Calculations on a surface Ru atom (bonded to H and 9 Ru, and to C of the adsorbate; level with the adsorbate-free surface's top heavy atom) beside intact adsorbed butanal on bare Ru(0001) surface (surface coverage 0.99 nm⁻²) with PBEsol ΔSCF on r²SCAN+rVV10 geometries (remark: its lab check passed, but had no case like this) yield a core-level Ru 3d5/2 binding energy (from the Fermi level, calibrated to one measured line) of 279.79 eV and a core-level Ru 3d5/2 binding-energy shift (relative to the substrate's own line) of -0.20 eV. With r²SCAN ΔSCF on r²SCAN+rVV10 geometries, we obtain for a surface Ru atom (bonded to 6 Al and 4 Ru, and to O and N of the adsorbate; 0.1 Å above the adsorbate-free surface's top heavy atom) beside intact adsorbed Co(CO)3(NO) on bare RuAl(110) (coverage 1.00 per nm²) (remark: its lab check passed, but had no case like this; its calibration, in a metal, may not carry over; at best metastable, as a reacted form is lower) a core-level Ru 3d5/2 binding energy (from the Fermi level, calibrated to one measured line) of 279.13 eV. Calculations on a Ru atom (in C5H5Ru; bonded to 5 C, and to 4 Mo of the surface) of the adsorbed product of the step RuCp2 → Ru(C5H5)* + C5H5* on bare Mo(110) surface (surface coverage 0.89 nm⁻²) with PBEsol ΔSCF on r²SCAN+rVV10 geometries (remark: its lab check passed, but had no case like this; its calibration, in a metal, may not carry over; the product may have lower forms; less sure for a transition metal in a compound) yield a core-level Ru 3d5/2 binding energy (from the Fermi level, calibrated to one measured line) of 279.56 eV.